Calculated properties

formula & symmetry & system & functional & remark & result \\
\hline
IrCoNi2Al4 & Pmm2 & - & DFT (LDA) & - & density of states within about 0.4 eV of the Fermi level 0.471 states/eV per atom \\
Hf$_2$N$_6$NbV$_3$ & P3m1 & - & DFT-r2SCAN & - & density of states within about 0.4 eV of the Fermi level 0.561 states/eV per atom \\
Ti4GeSe10 & P-3m1 & - & rev-vdW-DF2 & - & density of states within about 0.4 eV of the Fermi level 0.371 states/eV per atom \\
Se$_8$Sn$_3$Ta & P3m1 & - & MS1 & doubtful: the average over energy may be far from the value at the Fermi level itself, and can even change the other way & density of states within about 0.4 eV of the Fermi level 0.204 states/eV per atom \\
Mo2NbSnS8 & Amm2 & -2.4% uniaxial strain along [001], other dimensions held & DFT (LDA) & - & density of states within about 0.4 eV of the Fermi level 0.451 states/eV per atom \\
O$_8$SnV$_3$ & P2 & +2.25% (100) biaxial strain, out-of-plane dimension fixed & DFT-r2SCAN & - & density of states within about 0.4 eV of the Fermi level 0.278 states/eV per atom; spin polarisation near the Fermi level 99.75 %; largest spin moment on one atom 1.237 μB; energy relative to the unstrained cell 14.95 meV/atom; mean in-plane stress, positive in tension 10.39 GPa \\
Ca2CrP3 & P-1 & -2% biaxial strain in the (001) plane & r2SCAN+rVV10 & - & density of states within about 0.4 eV of the Fermi level 0.398 states/eV per atom; energy relative to the unstrained cell 4.428 meV/atom; mean in-plane stress, positive in tension -1.802 GPa \\
CuPtCo2O4 & P2/c & at 6 GPa & TM & - & density of states within about 0.4 eV of the Fermi level 0.302 states/eV per atom \\
AlGaNiPt$_2$Ti & Amm2 & - & DFT-HSE06 & - & density of states within about 0.4 eV of the Fermi level 0.499 states/eV per atom \\
TaNbW2Co8 & P3m1 & - & WC & - & density of states within about 0.4 eV of the Fermi level 1.475 states/eV per atom \\
NbTaTe$_8$VW & Cm & (100) in-plane biaxial strain of +4.5% & r2SCAN+rVV10 & - & density of states within about 0.4 eV of the Fermi level 0.479 states/eV per atom; spin polarisation near the Fermi level 1.92 %; largest spin moment on one atom 1.881 μB; energy relative to the unstrained cell 36.19 meV/atom; mean in-plane stress, positive in tension 4.607 GPa \\
Al$_{12}$NbTi$_3$ & Im$\bar{3}$m & - & OFR2 & - & density of states within about 0.4 eV of the Fermi level 0.567 states/eV per atom \\